DFT (r2SCAN) predicts that ordered Ga0.6Al0.4As in #44 has a ΔEf of -0.52 eV/atom.